DFT results

* β-Si₃N₄ in P6₃/m, O_N-Oᵢ associate, in its lowest form at each charge: hybrid DFT (HSE06) (remark: the supercell may bias an open shell's anisotropy; it may have changed its form; not checked against measurements) transition level above the valence band top at +2% biaxial strain in the (001) plane (0/-1) 1.190 eV
* α-quartz SiO2 in P3221, interstitial O, in its lowest form at each charge: hybrid DFT (HSE06) (remark: the supercell may bias an open shell's anisotropy; it may have changed its form; not checked against measurements) transition level above the valence band top at +2% biaxial strain in the (001) plane (0/-1) 3.929 eV